Simulation summary

Within PBEsol, TaMo2Mn (Immm) is found to have a transverse speed of sound in a polycrystal of 2.974 km/s and an elastic Debye temperature of 404.7 K.

Within HSE12s, MnFe2Ni (I4/mmm) (+1% biaxial strain in the (001) plane) is found to have a net magnetic moment of 2.88 μB/atom.

Within HSE06, Mg$_{2}$ZrCu (I4/mmm, No. 139) is found to have a density of states within about 0.2 eV of the Fermi level of 0.328 states/eV per atom.

Within r2SCAN, CaSnSSe (Pmm2, No. 25) (remark: doubtful: the gap is so narrow that the bands may be inverted) is found to have a hole mass (harmonic mean over directions) of 0.060 m_e.

SrMgSi$_{3}$ (I$\bar{4}$m2, No. 119) was studied in BEEF-vdW, where its volume equals 21.2 Å³/atom.

BaSeBr (Immm, No. 71) was studied in PBEsol, where its bulk modulus equals 24 GPa.

Within PET-MAD-S 1.6 (machine-learned potential), Tl$_{2}$At$_{3}$ (I4$_{1}$/amd, No. 141) is found to have a formation energy of -0.73 eV/atom.

NbRh$_{2}$ (Cmmm, No. 65) was studied in LDA (remark: doubtful: it includes the strain energy of another functional's geometry), where its formation energy equals -0.51 eV/atom.

Within PBEsol, RbH$_{2}$SI (Pmma, No. 51) is found to have a volume of 31.2 Å³/atom.

Within PBEsol, La$_{2}$YSnN (P4/mmm, No. 123) is found to have a computed band gap of 0.00 eV.

Within HSE06, BeTe (P42/mnm) is found to have a lowest optical phonon at the zone centre (negative if imaginary) of 28.18 cm⁻¹.

IrAsO$_{4}$ (I4$_{1}$md, No. 109) was studied in r2SCAN+rVV10 (remark: doubtful: it includes the strain energy of another functional's geometry), where its formation energy equals -1.09 eV/atom.

Within r2SCAN, Pd5Sn7 (I4mm) (-1.5% uniaxial strain along [100]) is found to have a lattice constant c of 6.652 Å, a density of 8.984 g/cm³, a mean distance to the nearest neighbour of 2.682 Å, a shortest distance from Pd to its first shell of neighbours of 2.567 Å, a longest distance from Pd to its first shell of neighbours of 3.167 Å and a mean transverse strain of 0.558 %.

Within r2SCAN, Y2SSe2 (C2/m) is found to have a mean distance from the Y site to its 6 nearest neighbours of 2.829 Å.

Within MS2, Be$_{5}$Pt (F$\bar{4}$3m, No. 216) (biaxial ε$_{∥}$ = -2.4%, (001) plane) is found to have a volume of 8.5 Å³/atom.

Within SCAN+rVV10, Cd$_{2}$Mg$_{5}$O$_{7}$ (R3m, No. 160) is found to have a computed band gap of 0.58 eV.